amorphous HfO2 with 6.7 OH per nm², carrying the product of Ru(tmm)(CO)3 → Ru(tmm)(CO)2* + CO, reaction Ru(tmm)(CO)2* + H2 → RuH(CO)2(tmm·H)* (and then RuC6H8O2 leaves to the gas), surface cell area 1.19 nm², p = 10 Pa | transition-state theory on HSE06-D3(BJ)//r2SCAN+rVV10 (remark: not checked against measurements; an upper limit; one patch of a glass that a learned potential made) | log10 of the net rate per site in s⁻¹ at 150 °C, for this reaction in the absence of competing ones -3.9 | log10 of the net rate per site in s⁻¹ at 250 °C, for this reaction in the absence of competing ones -2.4 | log10 of the net rate per site in s⁻¹ at 350 °C, for this reaction in the absence of competing ones -1.4 | log10 of the net rate per site in s⁻¹ at 450 °C, for this reaction in the absence of competing ones -0.6
clean (100)-oriented TiN surface, reaction Y(MeCp)3 → Y(MeCp)2* + MeCp* (Y(MeCp)3 = tris(methylcyclopentadienyl)yttrium) at a full inhibitor layer of butanethiol (bound by BuSH → C4H9S* + ½ H2; 5.6 per nm²), less one molecule per cell,, surface cell area 1.78 nm², p = 10 Pa | transition-state theory on r2SCAN+rVV10 (remark: not checked against measurements; a surface atom is drawn up, over an unknown barrier; from a constrained structure, not a true saddle; its electronic state is in doubt; the reference layer relaxed to a lower form; with estimated vibrations) | log10 A (s⁻¹), reaction from the adsorbed state, 250 °C 12.0 | log10 of the rate constant from the adsorbed state in s⁻¹ at 250 °C -61.9